DFT results

the sodium rhodium fluoride NaRhF₄ (space group Cmmm, orthorhombic) was studied in r2SCAN+rVV10, where its net spin moment equals 0.00 μB/atom. Within r2SCAN+rVV10, K2WSe4 (space group Pnma) is found to have a lowest zone-center optical phonon frequency of 18 cm^-1 and a maximum zone-center phonon frequency with LO-TO splitting of 331 cm^-1. Within HSE06, BaHgGe₂Se₆ (space group P1, triclinic) is found to have a calculated bandgap of 2.34 eV. trigonal Rb₂GeF₆ was studied in HSE06, where its calculated minimum direct band gap equals 8.55 eV, its ρ equals 4.01 g/cm^3 and its formation energy ΔEcp relative to the most competing phases equals 8 meV atom⁻¹. Within r2SCAN, Fe7N (space group C2/m) is found to have an rms electron velocity at the Fermi level of 3.47 10⁵ m/s and a majority-minus-minority spin difference in the squared Drude plasma frequency Δ(ω_p²) of 3.8 eV². the thorium rhodium boride ThRh₃B (space group P6̄m2, hexagonal) was studied in r2SCAN, where its ρ equals 11.79 g/cm^3, its formation energy ΔEcp relative to the most competing phases equals 248 meV atom⁻¹, its cohesive energy equals 6.37 eV atom⁻¹ and its electronic density of states at the Fermi level N(EF) equals 0.37 per eV per atom. Within r2SCAN, of the electrons alone, at long wavelengths, Na2TiWO6 (space group P21/c) is found to have a refractive index (RI) of 2.475 and a birefringence magnitude of 0.021. Within r2SCAN, the palladium hydride PdH (space group R3m, rhombohedral) is found to have a room-temperature resistivity of 29.5 micro-ohm cm. Within r2SCAN, Y2MgZn2 (space group I4/mmm) is found to have a ΔEf of -0.16 eV atom⁻¹. Within r2SCAN, the W-Ga-Al compound WGaAl₄ (space group P6₃22, hexagonal) is found to have a width of the energy window where the principal components of Re ε differ in sign of 0.00 eV, a chroma C* of 4, a L* value of 81, a CIELAB red–green component of -4, a b* of 1 and a minimum ħω_p over polarizations of 3.53 eV. the lithium beryllium palladium bromide LiBePdBr₅ (space group Pm, monoclinic) (compare: mixture) was studied in PBE, where its volume per atom (PBE) equals 31.04 A^3/atom and its formation energy ΔEf at the Perdew–Burke–Ernzerhof level equals -0.880 eV atom⁻¹. the Ca-Rh-Cu-Zn compound CaRhCuZn₃ (space group P6̄m2, hexagonal) was studied in r2SCAN, where its room-temperature resistivity equals 14.7 micro-ohm cm.